DFT results

Formula  System  Method  Result
c-silicon  O–Sb complex (O_i–Sb_Si), charge state +1, C1 symmetry, close to Cs  RPBE at r²SCAN's lattice  mean distance from O to 2 Si neighbours (for the defect's O, 64-site cell, one k-point) 1.632 Å
beta-silicon nitride  P–O complex (P_Si–O_N), charge state 0, Cs symmetry  DFT-r2SCAN  mean distance from O to 2 Si neighbours (for the defect's O) 1.639 Å; net spin moment 0 μB
4H-silicon carbide  Si–O complex (Si_C–O_C), 4H host, C1-symmetric defect of net charge 0  RPBE at r²SCAN's lattice  mean distance from O to 2 Si neighbours (for the defect's O) 1.687 Å